Simulation summary

At the PET-MAD-S 1.6 (machine-learned potential) level, tetragonal InGaSb2 (#115) shows a lowest ω_opt(Γ) (< 0 if imaginary) of 41.02 cm^-1.
At the PBEsol level, GaAl3AsSb3 (P3m1) (+2.4% uniaxial strain along [0001], other dimensions held) shows a lowest ω_opt(Γ) (< 0 if imaginary) of 41.86 cm^-1.